We ran HSE06 on Na2HfWO6 [R-3] and found that its computed least direct gap is 3.92 eV, its computed band gap with spin-orbit coupling is 3.78 eV and its computed least direct gap with spin-orbit coupling is 3.80 eV. When BaCuZn2F8 [P-1] is calculated with HSE06, the computed least direct gap is 4.76 eV. When NaCa₂MnCl₈ [#10] is calculated with HSE06, the computed least direct gap is 2.14 eV. When KCuCrF₆ [#14] is calculated with r²SCAN+U, the computed least direct gap is 1.31 eV. When K2AcNpS4 [P2/m] is calculated with HSE06, the computed least direct gap is 1.89 eV. We ran HSE06 on La₅Os₂O₁₂ [#12] and found that its computed least direct gap is 1.26 eV. When K₂Ag₂NpSe₄ [#12] is calculated with HSE06, the computed least direct gap is 1.54 eV. We ran GW (G0W0 from r²SCAN) on CoMoTeO6 [P21212] and found that its computed least direct gap is 3.14 eV, its computed band gap with spin-orbit coupling is 3.08 eV, its quasiparticle weight at valence top is 0.67 and its quasiparticle weight at conduction bottom is 0.76. When NaPu₂Br₆ [#146] is calculated with HSE06, the computed least direct gap is 0.93 eV. Measurements on ZnS (P63mc) find a band gap of 3.91 eV (2H, 2 K, gap at Gamma). When wurtzite ZnS [P63mc] is calculated with HSE06, the computed least direct gap is 3.44 eV and the computed band gap with spin-orbit coupling is 3.42 eV. When CoGa2GeO6 [C2/c] is calculated with HSE06, the computed least direct gap is 2.69 eV. When Rb3Li3As2 [R-3m] is calculated with HSE06, the computed least direct gap is 1.83 eV and the computed band gap with spin-orbit coupling is 1.51 eV.